- Zn$_2$GeAs$_4$ (101) surface [Pnma, #62], terminated by Zn$_2$As over As, from the bulk band edges: DFT-r2SCAN electron affinity (EA) 3.97 eV
- ZnTe (zinc telluride), ($\mathrm{P_{Te}}$ + $\mathrm{Cl_{Te}}$) complex: DFT-HSE06 net spin moment at charge 0 0 μB
- MgScGaO4 [Imma], Ga vacancy: r²SCAN with HSE06 band edges E(−2/−3) - E$_{VBM}$ 2.62 eV, E$_{CBM}$ - E(−2/−3) 2.15 eV
- BaVO$_3$ [P1, #1], $\mathrm{Vac_{O}}$[0] center, site 1a at 0.2 0.19 0.19, O-rich: r²SCAN+U formation energy E$_f$ 3.37 eV
- Li$_2$Tm$_3$Ge$_3$ (001) surface [Cmcm, #63], terminated by Ge over Li: DFT-r2SCAN isotropic part of the surface stress tensor (positive for tension) 0.8 N/m
- Y$_5$PdAl$_4$ (001) surface [P4/mmm, #123], terminated by half a plane of Pd over Y: DFT-r2SCAN surface energy σ 1.43 J/m^2
- Ca$_3$Zn$_3$Te$_2$O$_{12}$ garnet, $\mathrm{Ca_{Zn}}$ center, in the growth that favours it most: r²SCAN with HSE06 band edges formation energy for E$_F$ in the middle of the band gap 1.44 eV
- LiGe (001) surface [I4$_1$/amd, #141], terminated by Li over Ge: DFT-r2SCAN WF 3.38 eV
- orthorhombic barium germanate, $\mathrm{As_{Ge}}$ center: r²SCAN with HSE06 band edges E(+1/−1) - E$_{VBM}$ 3.77 eV, E$_{CBM}$ - E(+1/−1) 1.72 eV
- GaPSeS3 [P1], Se on Ga's site, in the growth that favours it most: r²SCAN with HSE06 band edges ΔE$_f$(q = +3) with the Fermi energy at the VBM 1.10 eV, ΔE$_f$(q = +2) with the Fermi energy at the VBM 0.94 eV, ΔE$_f$(q = +1) with the Fermi energy at the VBM 0.80 eV, ΔE$_f$(q = 0) with the Fermi energy at the VBM 1.79 eV, ΔE$_f$(q = -1) with the Fermi energy at the VBM 3.30 eV
- BaMn$_2$Si$_2$O$_7$ (001) surface [C2/c, #15], terminated by MnO over O, from the bulk band edges: DFT-HSE06 electron affinity (EA) 1.39 eV
- baddeleyite (zirconium dioxide), ($\mathrm{Sc_{Zr}}$ + $\mathrm{Ca_{Zr}}$) complex: DFT-r2SCAN ΔE relative to the closest pair (lowest found, q = -3, d = 4.56 Å) -0.06 eV
- MgHgSn$_2$As$_4$ (001) surface [I-4, #82], terminated by half a plane of As over MgSn, from the bulk band edges: DFT-HSE06 ionization potential 5.32 eV
- K$_3$BAs$_2$ [C2/c, #15], $\mathrm{Si_{B}}$ center: DFT-HSE06 E(+1/0) - E$_{VBM}$ 0.51 eV, E$_{CBM}$ - E(+1/0) 1.59 eV, E(0/−1) - E$_{VBM}$ 1.27 eV, E$_{CBM}$ - E(0/−1) 0.84 eV
- CdZn$_4$Te$_4$S [Imm2, #44], $\mathrm{Te_{S}}$ center, in the growth that favours it most: r²SCAN+rVV10 with HSE06 band edges (remark: Its formation energy is below zero at every Fermi level, so either the crystal takes up this defect in bulk, or a competing phase that would limit it isn't listed) ΔE$_f$(q = 0) with the Fermi energy at the VBM -0.13 eV
- beta-Ga2O3 [C2/m], N on O's site next to interstitial Ga: PBE0 (remark: N_O–Ga_i(+4) may not be converged) binding energy E$_b$ (($\mathrm{N_{O}}$-$\mathrm{Ga_{i}}$)[+4] formed from $\mathrm{N_{O}}$[+1] + $\mathrm{Ga_{i}}$[+3], isolated defects minus complex) -0.59 eV
- SrBiO3 [P21/c], neutral Bi vacancy, site 2d at 0.5 0 0.5, Bi-rich: DFT-r2SCAN E$_f$ (unrelaxed) 7.44 eV
- Th$_2$O(PO$_4$)$_2$ (dithorium oxide phosphate) [Cmce, #64], $\mathrm{C_{O}}$ center, site 16g at 0.17 0.18 0.42: DFT-HSE06 (remark: further charges may be stable) E(+4/+2) - E$_{VBM}$ 1.75 eV, E$_{CBM}$ - E(+4/+2) 5.20 eV, E(+2/+1) - E$_{VBM}$ 2.83 eV, E$_{CBM}$ - E(+2/+1) 4.12 eV, E(+1/0) - E$_{VBM}$ 3.35 eV, E$_{CBM}$ - E(+1/0) 3.60 eV
- Mg$_{0.125}$Cu$_{0.875}$WO$_4$ [P2/c, #13], random alloy: DFT-r2SCAN (remark: The cell didn't keep the structure that is given, since it was strained by 7%, so its values are those of a distorted form) volume 11.1 Å³ per atom
- B$_6$P (boron subphosphide) [R-3m, #166], $\mathrm{N_{P}}$ center: r²SCAN with HSE06 band edges number of unpaired electrons (q = 0) 0.00, number of unpaired electrons (q = -1) 1, number of unpaired electrons (q = -2) 0.00
- Sc$_4$PdAg$_3$ (001) surface [P4/mmm, #123], terminated by Ag over Sc, Ag, Sc and Ag: DFT-r2SCAN WF 4.06 eV
- CoSbS (cobalt antimony sulfide) [P2$_1$3, #198], (210) surface plane, terminated by Co over Sb$_2$S$_2$, from the bulk band edges: DFT-HSE06 electron affinity (EA) 4.04 eV
- Rb$_2$GeS$_3$ [C2/m, #12], $\mathrm{V_{S}}$ center, site 4i at 0.39 0 0.59: DFT-HSE06 (remark: further charges may be stable) E(+2/+1) - E$_{VBM}$ 0.54 eV, E$_{CBM}$ - E(+2/+1) 2.85 eV, E(+1/0) - E$_{VBM}$ 1.05 eV, E$_{CBM}$ - E(+1/0) 2.34 eV
- Rb2Ni(H2P2O7)2·2H2O [P-1], (100) surface, ending in O over H, from the bulk band edges: r²SCAN+U ionization potential 6.74 eV